GGA-PBEsol run on the 180° domain wall on (31-40) in wurtzite SiC, an IDB* with a kink every 3½ cells, whose step moves those kinks, at -2% biaxial strain across the polar axis (remark: not checked against measurements) finished: wall energy = 582.7 mJ/m², barrier for the whole wall to move one step = 292.8 mJ/m², change in polarization across the wall = 400.1 μC/cm²
r2SCAN meta-GGA run on 180° wall between polar domains on the (10-10) plane of wurtzite MgTe, zigzag polarity-inversion boundary (IDB*), -3% strain along both axes perpendicular to the polar axis (remark: not checked against measurements) finished: wall energy = 83.6 mJ/m², barrier for the whole wall to move one step = 205.2 mJ/m², change in polarization across the wall = 95.0 μC/cm²
r2SCAN+rVV10 run on 180° domain wall on the (010) plane of Pca2_1 Hf0.125Zr0.875O2, tetragonal pattern flipped at the wall, polar layers unshifted, local structure as in the Pbca phase, one random solid-solution snapshot, N = 168 sites (remark: not checked against measurements) finished: wall energy = -25 mJ/m², mean barrier for the wall to move one step, held flat (with oxygen crossing the cation plane) = 209 mJ/m²
r2SCAN on r2SCAN+rVV10 geometries run on 180° wall between polar domains on the (10-10) plane of wurtzite Al0.917Yb0.083N, IDB* (zigzag) domain wall, one random supercell of 216 sites, no configurational averaging (remark: not checked against measurements) finished: wall energy = 191 mJ/m², mean barrier for the wall to move one step, held flat = 527 mJ/m²